Simulation summary

According to GGA-PBEsol, trigonal Zn₅MgS₃Te₃ (space group No. 156) (-0.75% uniaxial strain along [11-20]) has a hole effective mass (harmonic mean over directions) of 0.248 m_e, a strain energy Es of 0.343 meV/atom and an axial stress under uniaxial loading (tensile positive) of -0.524 GPa. According to r2SCAN+D3(BJ), tetragonal CHN (space group I4mm) (remark: doubtful) has a hole effective mass (harmonic mean over directions) of 2.739 m_e. According to r2SCAN-L, hexagonal AgLuO₂ (space group No. 194) (remark: doubtful) has a hole effective mass (harmonic mean over directions) of 1.577 m_e. At the r²SCAN level, trigonal Zn₄Cd₂S₅Te (space group No. 143) (-1.5% biaxial strain in the (0001) plane) shows a hole effective mass (harmonic mean over directions) of 0.416 m_e, a strain energy Es of 4.462 meV/atom and an average in-plane stress (tensile positive) of -1.996 GPa. At the GLLB-SC level, triclinic Mg₄SiGe₃P₂As₆ (space group No. 1) (+1.5% uniaxial strain along [001]) shows a hole effective mass (harmonic mean over directions) of 0.273 m_e. At the GGA-PBEsol level, tetragonal BeMgGe₂P₄ (space group No. 82) shows a hole effective mass (harmonic mean over directions) of 0.287 m_e, a G_VRH of 42.60 GPa, a Young's modulus (Voigt–Reuss–Hill average) of 108.1 GPa, a C11 of 115.4 GPa and a C12 of 57.23 GPa. At the rSCAN level, LiCa2AgCl6 (space group R3) (+2% biaxial strain in the (0001) plane, other dimensions held) shows a hole effective mass (harmonic mean over directions) of 3.328 m_e. According to r²SCAN, RbInBiH (space group P3m1) has a hole effective mass (harmonic mean over directions) of 0.077 m_e. At the r2SCAN+rVV10 level, triclinic Mo₂Ag₂O₇ (remark: doubtful) shows a hole effective mass (harmonic mean over directions) of 1.899 m_e. At the HLE17 level, Au2AlGaSe4 (space group I-4) shows a hole effective mass (harmonic mean over directions) of 0.235 m_e and a median energy of optical transitions of 4.478 eV. At the r²SCAN level, cubic Ti₂PbGeO₆ (space group No. 225) (at 8 GPa) shows a hole effective mass (harmonic mean over directions) of 0.437 m_e. According to GGA-PBEsol, hexagonal MgHCl (space group No. 194) (+2.25% biaxial strain in the (11-20) plane, other dimensions held) has a hole effective mass (harmonic mean over directions) of 0.799 m_e, a strain energy Es of 3.744 meV/atom and an average in-plane stress (tensile positive) of 1.682 GPa.